formula; symmetry; case; functional; remark; result
diamond (C); -; Tc_C, charge +1, spin 1, about Td symmetry, nucleus: C with 4 C at 1.54 to 1.56 Å, 2.96 Å from the atom with the most spin, mean of 12 alike; HSE06; -; "isotropic ¹³C hyperfine coupling constant -0.86 MHz; ¹³C anisotropic hyperfine parameter b (A∥ = a + 2b) 0.70 MHz; spin density integrated over the atom's Voronoi cell 0.000 electrons; PAW-sphere p spin population of the atom -0.001 electrons"
4H-SiC; P6_3mc, #186; (Mg_Si + Be_Si) complex, 4H polytype, charge 0, spin 1, on the hexagonal site of Si and the hexagonal site of Si, about C1 symmetry, nucleus: C with 3 Si at 1.86 to 1.90 Å, 5.52 Å from the atom with the most spin; HSE06; may be spin-contaminated; "isotropic ¹³C hyperfine coupling constant -22.5 MHz; ¹³C anisotropic hyperfine parameter b (A∥ = a + 2b) -15.2 MHz; spin density integrated over the atom's Voronoi cell -0.327 electrons; site-projected net spin of s character (PAW sphere) -0.012 electrons; PAW-sphere p spin population of the atom -0.172 electrons"